Calculated properties

Calculations on zinc cobalt sulfide (ZnCoS2) (space group P-4m2) with PBEsol yield a crystallographic density Dx of 4.47 g/cc and a decomposition energy ΔEd (compound minus competing phases) of 226 meV atom⁻¹. With r2SCAN, we obtain for NaReN2 (space group P63/mmc) a crystallographic density Dx of 9.44 g/cc, a decomposition energy ΔEd (compound minus competing phases) of -169 meV atom⁻¹ and a cohesion energy of 5.04 eV/atom. Calculations on cesium aluminum oxide (CsAlO2) (space group I4_1/amd) with r2SCAN yield a crystallographic density Dx of 3.95 g/cc, a decomposition energy ΔEd (compound minus competing phases) of 122 meV atom⁻¹ and a cohesion energy of 5.14 eV/atom. Calculations on Al5BO5 (space group R3) with r2SCAN yield a crystallographic density Dx of 2.70 g/cc, a decomposition energy ΔEd (compound minus competing phases) of 179 meV atom⁻¹ and a cohesion energy of 5.82 eV/atom. When FSY (P63/mmc) is measured, the density is 3.93 g/cm³ (hexagonal β, 293 K, directly measured, not X-ray, direct density measurement). Calculations on beta-FSY with r2SCAN yield a crystallographic density Dx of 3.92 g/cc, a decomposition energy ΔEd (compound minus competing phases) of 38 meV atom⁻¹ and a cohesion energy of 5.95 eV/atom. With r2SCAN, we obtain for GeHfO6Sn (space group Pna2_1) a crystallographic density Dx of 7.83 g/cc, a decomposition energy ΔEd (compound minus competing phases) of 51 meV atom⁻¹ and a cohesion energy of 5.85 eV/atom. With r2SCAN, we obtain for magnesium boride (Mg3B7) (space group P6/m) a crystallographic density Dx of 2.50 g/cc, a cohesion energy of 4.89 eV/atom and a total density of states (TDOS) at EF of 0.253 per eV per atom. With r2SCAN, we obtain for Li3CaMgGe4 (space group Amm2) a crystallographic density Dx of 3.54 g/cc, a decomposition energy ΔEd (compound minus competing phases) of 220 meV atom⁻¹, a cohesion energy of 2.90 eV/atom and a total density of states (TDOS) at EF of 0.29 per eV per atom. With r2SCAN, we obtain for GaMg12N4P3 (space group P4/mmm) a crystallographic density Dx of 2.90 g/cc, a decomposition energy ΔEd (compound minus competing phases) of 57 meV atom⁻¹, a cohesion energy of 3.38 eV/atom and a total density of states (TDOS) at EF of 0.23 per eV per atom. With r2SCAN, we obtain for molybdenum aluminum phosphide (MoAlP) (space group I4mm) a crystallographic density Dx of 6.15 g/cc, a cohesion energy of 4.72 eV/atom and a total density of states (TDOS) at EF of 0.082 per eV per atom. When BCMo2 (Cmcm) is measured, the density is 8.74 g/cm³ (from unit cell). Calculations on BCMo2 (space group Cmcm) with r2SCAN yield a crystallographic density Dx of 8.63 g/cc, a decomposition energy ΔEd (compound minus competing phases) of 63 meV atom⁻¹, a cohesion energy of 6.55 eV/atom and a total density of states (TDOS) at EF of 0.36 per eV per atom. Calculations on copper germanide (CuGe2) (space group Fm-3m) with r2SCAN yield a crystallographic density Dx of 6.84 g/cc, a decomposition energy ΔEd (compound minus competing phases) of 203 meV atom⁻¹, a cohesion energy of 3.67 eV/atom and a total density of states (TDOS) at EF of 0.35 per eV per atom. With r2SCAN, we obtain for copper tin oxide (Cu6SnO3) (space group R-3) a crystallographic density Dx of 7.78 g/cc, a decomposition energy ΔEd (compound minus competing phases) of 143 meV atom⁻¹, a cohesion energy of 4.09 eV/atom and a total density of states (TDOS) at EF of 0.19 per eV per atom. Calculations on calcium aluminum titanium nitride (CaAlTiN3) (space group Cc) with PBEsol yield a crystallographic density Dx of 3.36 g/cc and a decomposition energy ΔEd (compound minus competing phases) of 51 meV atom⁻¹. Calculations on tungsten molybdenum oxide (WMoO4) (space group P-6m2) with r2SCAN+U yield a crystallographic density Dx of 7.97 g/cc and a decomposition energy ΔEd (compound minus competing phases) of 322 meV atom⁻¹. With PBEsol, we obtain for cubic CdO2 (space group Pa-3) a crystallographic density Dx of 6.45 g/cc and a decomposition energy ΔEd (compound minus competing phases) of 183 meV atom⁻¹. Calculations on potassium cadmium scandium telluride (KCd4ScTe6) (space group P-3m1) with r2SCAN yield a crystallographic density Dx of 5.20 g/cc, a decomposition energy ΔEd (compound minus competing phases) of 28 meV atom⁻¹ and a cohesion energy of 2.74 eV/atom. Calculations on titanium niobium carbide (TiNb2C3) (space group Immm) with r2SCAN yield a crystallographic density Dx of 6.85 g/cc, a decomposition energy ΔEd (compound minus competing phases) of -5 meV atom⁻¹, a cohesion energy of 7.52 eV/atom and a total density of states (TDOS) at EF of 0.32 per eV per atom. With r2SCAN, we obtain for double perovskite MoO6Sr2Ti (space group Fm-3m) a crystallographic density Dx of 5.61 g/cc, a decomposition energy ΔEd (compound minus competing phases) of 8 meV atom⁻¹, a cohesion energy of 6.14 eV/atom and a total density of states (TDOS) at EF of 0.23 per eV per atom. With r2SCAN+rVV10, we obtain for palladium platinum telluride (PdPt2Te3) (space group P6_3/mmc) a crystallographic density Dx of 11.26 g/cc, a decomposition energy ΔEd (compound minus competing phases) of 138 meV atom⁻¹, a cohesion energy of 4.25 eV/atom and a total density of states (TDOS) at EF of 0.59 per eV per atom. Calculations on hafnium sulfide (Hf3S) (space group Cmcm) with r2SCAN yield a crystallographic density Dx of 12.57 g/cc, a decomposition energy ΔEd (compound minus competing phases) of 94 meV atom⁻¹, a cohesion energy of 6.34 eV/atom and a total density of states (TDOS) at EF of 0.56 per eV per atom. With r2SCAN, we obtain for Y8CP6 (space group Fm-3m) a crystallographic density Dx of 4.26 g/cc, a decomposition energy ΔEd (compound minus competing phases) of 20 meV atom⁻¹, a cohesion energy of 5.62 eV/atom and a total density of states (TDOS) at EF of 0.26 per eV per atom. With r2SCAN, we obtain for mercury cadmium telluride (HgCdTe2) (space group P3m1) a crystallographic density Dx of 6.67 g/cc, a decomposition energy ΔEd (compound minus competing phases) of 9 meV atom⁻¹ and a cohesion energy of 1.89 eV/atom. With r2SCAN, we obtain for Sn4O7 (space group P42/m) a crystallographic density Dx of 6.63 g/cc, a decomposition energy ΔEd (compound minus competing phases) of 28 meV atom⁻¹ and a cohesion energy of 4.75 eV/atom.